Formula; Space group; Case; Theory; Remark; Surface energy σ [J/m2]
monoclinic InIrO4; P2/c, monoclinic; (1 0 0)-oriented surface; r²SCAN+rVV10; -; 1.40
orthorhombic YFe4Si2; Pnnm, orthorhombic; (2 1 1)-oriented surface; DFT (r2SCAN); -; 1.98
orthorhombic ThAs2; Pnma, orthorhombic; (1 1 1)-oriented surface; DFT (r2SCAN); -; 1.03
tetragonal Hf3Ge; P4_2/n, tetragonal; (1 0 0)-oriented surface; DFT (r2SCAN); -; 2.00
tetragonal BaMg8Hg16Cd7S32; I-42m, tetragonal; (0 0 1)-oriented surface; DFT (r2SCAN); may be polar; 0.90
monoclinic Zn2Ni3SbO8; C2/m, monoclinic; (10-11)-oriented surface; DFT (r2SCAN); -; 1.40
rhombohedral ordered Mg0.5Cd0.5Po; R3m, rhombohedral; (10-14)-oriented surface; DFT (r2SCAN); -; 0.31
tetragonal PbSe2; I4/mcm, tetragonal; (3 0 1)-oriented surface; r²SCAN+rVV10; -; 0.48
orthorhombic Ca3PtZn2; Pnma, orthorhombic; (1 0 1)-oriented surface; DFT (r2SCAN); -; 0.54
monoclinic ordered Hf0.5Ti2.5C2; C2/m, monoclinic; (1 0 0)-oriented surface; DFT (r2SCAN); -; 1.80
rhombohedral ZnInSbTe; R3m, rhombohedral; (01-15)-oriented surface; r²SCAN+rVV10; may be polar; 0.62
Zr3CuO; Cmcm; (001) surface; r²SCAN+rVV10; -; 2.19